First-principles data

molybdenum sulfide MoS2, Mo knock-on, 2H polytype, bonded to 6 S, 150-atom cell at 0 K, at r2SCAN+rVV10's lattice, kicked about 3° off the line of one of its bonds, towards that neighbour, 3° from pointing at a bonded neighbour, 130° from the c axis, on a line that passes 0.1 Å from the S atom 2.4 Å ahead, one trajectory after a recoil of 17.2 eV
functional: r2SCAN molecular dynamics
remark: an atom ends near the limit at which its site counts as vacant
number of surviving Mo vacancies: 1
number of surviving S vacancies: 0.00